compound	symmetry	theory	calculated energy band gap [eV]
Ga8 Gd7 La1 O24	Cm, monoclinic	HSE06	5.61